DFT results

MFM capacitor of tetragonal (P4mm) BaTiO3 (001) with its Ir-terminated IrAl(001) top and bottom electrodes shorted, 16 cation planes thick, ending in TiO2 below and BaO above, CsCl-type IrAl strained to fit the film, abrupt single-domain model | RPBE on r2SCAN+rVV10 geometries (remark: not checked against measurements; the electrode is strained by up to 6.2%; a band edge may be pinned at the Fermi level; carriers spilled into the film in r2SCAN+rVV10, so barriers and fields reflect a pinned band edge, not the interface; such voltages were far off in lab checks, mostly with the wrong sign) | Vbi at D = 0 (top electron barrier minus bottom): 0.12 V
HF adsorbed on diamond(100)-(2×1), with one H on each dimer atom, coverage 0.99 per nm², intact | RPA+rSE@PBEsol//r2SCAN+rVV10 (remark: not checked against measurements) | binding energy to the surface (negative if bound): -0.11 eV
TiO2 in its rutile form, (100) film at +0.5% biaxial strain, space group C2, the ideal rutile cell's axes | GGA-PBEsol (remark: not checked against measurements; its symmetry isn't settled; undoped rutile TiO2 comes out much too soft) | mean polar off-centring of titanium along the a axis: 0.000 Å | site-averaged Ti polar displacement δb: 0.000 Å | mean Ti polar displacement along the c axis: 0.001 Å | point-charge polarization with formal ionic charges: 0.2 μC/cm²
gaseous LaF, name: lanthanum monofluoride | CCSD(T)//ωB97X-D3(BJ) | IP_ad: 5.64 eV
hafnia in P4_2/nmc, Sn substitutional on Hf (SnHf) | r²SCAN | Bader charge on Sn for defect charge state q = 0: 2.56 e | Bader charge on Sn for defect charge state q = -2: 1.54 e
diamond cubic silicon, complex of an Au substitutional and a N substitutional (AuSi–NSi), charge 0, spin 1, about C3v symmetry | PBEsol on HSE06 geometries (remark: the ground state is unsure) | total gold spin population: 0.33 electrons | total nitrogen spin population: 0.02 electrons | total silicon spin population: 1.65 electrons
gas-phase reaction TiCp(OMe)3 → TiCp(OMe)2 + OMe | a collision-limit estimate on PBE0-D3(BJ) (remark: not checked against measurements) | log10 of an upper bound on the high-pressure rate constant in s⁻¹ at 200 °C: -17.0 | log10 of an upper bound on the high-pressure rate constant in s⁻¹ at 300 °C: -10.7 | log10 of an upper bound on the high-pressure rate constant in s⁻¹ at 400 °C: -6.3
amorphous SiO2 film surface with an areal OH density of 4.1/nm², reaction O-H* + Mo(cht)(CO)3 → O-Mo(CO)3(cht·H)* (Mo(cht)(CO)3 = tricarbonyl(cycloheptatriene)molybdenum) at a full inhibitor layer of bis(dimethylamino)dimethylsilane (bound by SiMe2(NMe2)2 + H* → SiC4H12N* + C2H7N; 2.1 per nm²), less one molecule per cell,, 1.45 nm² cell | r2SCAN+rVV10 (remark: one patch of a glass that a learned potential made; the reference layer relaxed to a lower form; the slab has a lower form) | Bader partial charge on the reacting O atom in the transition-state structure: -1.50 e | Bader partial charge on the reacting H atom in the transition-state structure: 0.30 e | Bader partial charge on the reacting Mo atom in the transition-state structure: 1.42 e | Bader partial charge on the reacting C atom in the transition-state structure: -0.19 e
amorphous Al2O3 film surface with an areal OH density of 7.2/nm², H2 adsorbed on a full inhibitor layer of butylphosphonic acid (bound by BuPO3H2 + OH* → PC4H10O3* + H2O; 5.4 per nm²), 1.11 nm² cell, gas at 10 Pa | transition-state theory on optB88-vdW//r2SCAN+rVV10 (remark: r2SCAN+rVV10 missed its lab check on layers' densities and losses; one patch of a glass that a learned potential made; the reference surface relaxed to a lower form; the slab has a lower form) | base-10 logarithm of the equilibrium fractional coverage of the intact adsorbate at 250 °C, without reactions: -7.4
Ir single atom on defective free-standing 1H-MoSe2 monolayer with one missing Mo atom, at the transition state for passing through | r2SCAN+rVV10 | atom-to-midplane distance of the sheet: 2.08 Å | atoms-in-molecules (AIM) charge on Ir: 0.04 e | Hirshfeld spin population of Ir, N↑ − N↓: 0.36 Bohr magnetons | net spin moment: 3 Bohr magnetons | shortest Ir–Se distance d_min: 2.28 Å | E_def of the sheet: 0.79 eV
amorphous Ta2O5 film surface with an areal OH density of 4.7/nm², HfCl4 adsorbed on a full inhibitor layer of aniline (bound by aniline + OH* → C6H6N* + H2O; 3.9 per nm²), 1.27 nm² cell | transition-state theory on HSE06-D3(BJ)//r2SCAN+rVV10 (remark: not checked against measurements; one patch of a glass that a learned potential made; the slab has a lower form; with estimated vibrations) | molecular desorption activation energy from the local Arrhenius slope at 250 °C: 0.73 eV | 150 °C rate constant for desorption as the intact molecule, as log10(k/s⁻¹): 8.7 | 250 °C rate constant for desorption as the intact molecule, as log10(k/s⁻¹): 10.4 | 350 °C rate constant for desorption as the intact molecule, as log10(k/s⁻¹): 11.5
ZrO2 in the polar orthorhombic Pca2_1 structure with Y replacing 12.5% and Ce replacing 6.25% of the cations, charge-balanced by vacancies on 3.12% of the O sites, stress-free, one quasi-random Zr26Y4Ce2O62 cell, single domain, axis 1 the long one and 3 along the polarization as counted from fluorite | r²SCAN (remark: not checked against measurements; the polar phase is strongly distorted) | d33: -0.5 pm/V | d31: 0.8 pm/V | d32: -2.3 pm/V | d15: 0.9 pm/V | d24: 13.1 pm/V | piezoelectric strain coefficient d33,f of a laterally clamped film, along c: -1.03 pm/V
(0001)-oriented AlN whose top aluminum layer is 75% NH2-capped and 25% NH3-capped, etch step *Al + *NH2 + HF(g) + HF(g) → *Al-F + HF(g) + NH3(g) (HF turning NH2 into NH3, with a second HF as the proton's relay), 1.00 nm² cell | HSE06-D3(BJ)//r2SCAN+rVV10 (remark: not checked against measurements; the polar slab has an unscreened field) | energy of co-adsorption of both molecules prior to reaction (exothermic negative): -0.50 eV | overall reaction energy (isolated reactants to isolated products): -1.56 eV | energy change on forming the adsorbed products from the separated reactants: -0.39 eV
F–H bond scission in adsorbed HF on Ir(211) with a F precoverage of 14.6 × 10^14 cm⁻², 1.09 nm² cell | rev-vdW-DF2 (remark: this method missed its lab check on clean surfaces' barriers; the layer has a lower arrangement that the search missed; the layer rearranges into a higher form than its reference, and a lower one may exist; only an estimate, as no saddle converged) | ETS − E(gas-phase reactant): 1.29 eV | ΔETS relative to the clean surface (gas-phase reference for both): 1.25 eV
the asymmetric 22.6° grain boundary (13 -11 3)/(7 13 -9) (Σ13) in CsCl-type RuAl | LAK + Landauer transport (remark: the same calculation in r2SCAN missed its lab check on pure metals' clean boundaries) | specific resistance: 1.34 fΩ m² | mean electron reflection probability for incidence from the (13 -11 3) grain: 64.6 % | mean electron reflection probability for incidence from the (7 13 -9) grain: 64.7 % | area-normalised Landauer conductance, G/A: 0.4833 ×10¹⁵ S/m²
the aqueous cleavage of the Sn-O bond of Sn(CH3)(OH)2-OSn(OH)2CH3 (a cluster model of a tin-oxo resist) by HF2⁻ with NH4⁺, 3 further explicit waters, etchant at 1 mol/L, its parts already together, a path on which the metal first binds the new group | ωB97M-V/SMD//B3LYP-D4 (remark: this method missed its lab check; the metal has fewer neighbors than in many solids, so may react far more easily than its film; the metal may hold too few waters; ωB97M-V's barriers on metals are below measured ones; forms with a further bridge, which can be much lower, were left out) | overall free-energy barrier ΔG‡ (25 °C, largest climb from the reactants or any earlier minimum): 40.5 kJ mol⁻¹ | log10 k (Eyring, per bond, k in s⁻¹, 25 °C, 1 M preassociated etchant): 5.7
[In(HS)(H2O)5]2+ in water, octahedral, singlet; ligand, in any protonation state: sulfide | ωB97M-V/SMD//B3LYP-D4 with 12 explicit outer waters | combined IAO charge of all outer-sphere H2O molecules: 0.66 e
C at the Σ5 (210)[001] symmetric tilt grain boundary in bcc Mo, one solute atom per 0.89 nm² | r²SCAN (remark: this method missed its lab check) | min E_seg vs. interstitial solute in bulk Mo (E_seg < 0: segregation favored): -2.31 eV
hydrolysis of the Si–O bond of Si(CH3)2(OH)-OSi(OH)3 (a low-k organosilicate cluster model) in aqueous solution, 3 further explicit waters, in pure water, associative path | r2SCAN-D4/SMD//B3LYP-D4 (remark: this method missed its lab check; in ωB97M-V/SMD it lies below a neighboring minimum, so is no barrier from that side) | free energy of TS1 with respect to the isolated reactants at 25 °C (Si–O formation with 2 H transfers): 100.1 kJ mol⁻¹ | ΔG of TS2 vs. separated reactants (H transfer, 25 °C): 104.3 kJ mol⁻¹
amorphous In-Ga-Zn oxide (In:Ga:Zn = 2:1:3), O atom (of those within 4 Å) whose 1s level changes most at an O vacancy (charge 0) | HSE06 ΔSCF on r2SCAN geometries (remark: not checked against measurements; a learned potential made the glass; some sites may ionize in a larger cell; some sites include a lasting rearrangement of the glass) | average O 1s chemical shift from the mean oxygen binding energy in the defect-free film (8 sites): -0.27 eV | XPS binding-energy shift of O 1s from the oxygen average in the defect-free film (lowest value among 8 sites): -1.14 eV | maximum ΔEB(O 1s) over 8 sites, referenced to the mean for O in the defect-free film: 0.28 eV | O 1s ΔBE spread (1σ over 8 sites): 0.47 eV
gas-phase dissociative electron attachment e⁻ + SeMe(CF3) → SeMe + CF3⁻ | r2SCAN-D4//ωB97X-D3(BJ) (remark: not checked against measurements) | thermodynamic energy threshold E_thr at 0 K: 1.11 eV
amorphous In-Ga-Zn oxide (In:Ga:Zn = 5:1:3), In atom (with a share of the trapped electrons; neighbours O at 2.10, 2.11, 2.28 and 2.30 Å; nearest metal In at 2.80 Å; 2.7 Å from the defect) at interstitial H (charge -1; as a hydroxyl; nearest metals Ga at 2.4 Å, Ga at 2.6 Å, Zn at 2.6 Å, In at 2.7 Å and In at 2.8 Å) | r2SCAN ΔSCF (remark: not checked against measurements; a learned potential made the glass; it may ionize in a larger cell; metals trap two of the electrons, and in HSE06 such forms are almost never as stable as charge +1; includes a lasting rearrangement of the glass; without the cell's charged background, about 0.2 eV higher per unit of positive charge) | In 3d core-level shift (CLS) from the mean In binding energy in the pristine film: -0.46 eV
gaseous BrCN, name: cyanogen bromide | ωB97M-V//ωB97X-D3(BJ) (remark: not checked against measurements) | adiabatic electron affinity (AEA): 1.37 eV
HfSiO4 in I41/amd, vacancy of O, charge -1, spin 1/2, about Cs symmetry | PBEsol on HSE06 geometries (remark: this charge is never the stable one) | total hafnium spin population: 0.61 electrons | total oxygen spin population: 0.27 electrons | total silicon spin population: 0.12 electrons
near-interfacial V_O in an amorphous HfO2/InGa3Zn2O8 bilayer, both layers amorphous, 1.4 Å into the amorphous InGa3Zn2O8 from interface 1 | r²SCAN (remark: one site in one model; a metastable level in HSE06; the glass itself may hold the carrier; includes a wider rearrangement of the stack; the same calculation in HSE06 missed its lab check) | +1/0 trap level above the valence band edge of amorphous InGa3Zn2O8: 1.42 eV
wurtzite GaN in P63mc, As on Ga's site, charge +2, no free-carrier scattering, 1e20 defects/cm³ | PBEsol (partly with r2SCAN force constants) + T-matrix and Boltzmann transport (remark: the same calculation in r2SCAN missed its lab check on dopants that give free carriers; the defect's scattering is probably a little low) | average rate of phonon scattering by defects at 1 THz from bond-stiffness changes alone: 0.0083 ns⁻¹ | average rate of phonon scattering by defects at 1.5 THz from bond-stiffness changes alone: 0.049 ns⁻¹ | average rate of phonon scattering by defects at 2 THz from bond-stiffness changes alone: 0.18 ns⁻¹ | average rate of phonon scattering by defects at 3 THz from bond-stiffness changes alone: 1.4 ns⁻¹ | average rate of phonon scattering by defects at 4 THz from bond-stiffness changes alone: 9.3 ns⁻¹ | average rate of phonon scattering by defects at 6 THz from bond-stiffness changes alone: 34 ns⁻¹
clean copper (111) surface, MoCl5 adsorbed on a full inhibitor layer of acetic acid (bound by AcOH → C2H3O2* + ½ H2; 6.7 per nm²), 1.48 nm² cell | optB88-vdW//r2SCAN+rVV10 (remark: not checked against measurements; the adsorbed precursor is ionized, so this holds only at about one per cell) | ΔE_ads for the molecularly adsorbed state (negative = stable): -1.18 eV
amorphous InGaZnO4 of low density (5.53 g/cm³), Zn atom (bonded to 4 O at 1.89 to 2.06 Å), defect-free, quenched sample 3 | HSE06 on r2SCAN geometries (remark: such values missed their lab check; a learned potential made the glass) | C_Q (e²qQ/h) of ⁶⁷Zn: -27.6 MHz
ligand loss from Al(N(CH3)2)2F* to give Al(N(CH3)2)F* and N(CH3)2* on aluminum/iridium-terminated IrAl(110) | harmonic transition-state theory on r2SCAN+rVV10//rev-vdW-DF2 (remark: the same calculation in rev-vdW-DF2 missed its lab check on barriers) | log10 of the forward rate constant in s⁻¹ at 200 °C: 4.7 | log10 of the forward rate constant in s⁻¹ at 300 °C: 6.2 | log10 of the forward rate constant in s⁻¹ at 400 °C: 7.3 | log10 of the backward rate constant in site⁻¹ s⁻¹ at 300 °C and unit coverages: 6.1 | base-10 logarithm of the reactive sticking coefficient at 300 °C: 0.0
gas-phase dissociative ionization e⁻ + AlH3(PMe3) → AlH2(PMe3)⁺ + H + 2 e⁻ | ωB97M-V//ωB97X-D3(BJ) (remark: not checked against measurements) | thermodynamic energy threshold E_thr at 0 K: 8.83 eV
gaseous Ni(OMe), name: methoxonickel | B2GP-PLYP-D3(BJ)//ωB97X-D3(BJ) (remark: not checked against measurements; spin-contaminated; an electronic state is unsure; a ground state's spin is unsure) | adiabatic electron affinity (AEA): 1.37 eV
gas-phase reaction Si(NHMe)4 → SiH(NHMe)3 + HN=CH2 | PBE0-D3(BJ) | magnitude of the imaginary frequency at the transition state: 604 cm-1 | breaking C-H bond length in the transition state: 1.980 Å | breaking Si-N bond length in the transition state: 1.931 Å | length of the incipient Si-H bond at the first-order saddle point: 1.676 Å